1. InGaZnO4 (amorphous, low density, 5.53 g/cm³), O atom (bonded to 1 In, 1 Ga and 1 Zn; 2.84 Å from the defect) at an O vacancy holding one H (charge +1; as H on metal; the missing O was bonded to 3 In and 1 Ga; nearest metals Ga at 1.9 Å, In at 2.5 Å, In at 2.5 Å, In at 2.6 Å and Ga at 3.3 Å): LAK on r²SCAN geometries (remark: such values missed their lab check; a learned potential made the glass) quadrupole coupling C_Q of ¹⁷O 4.61 MHz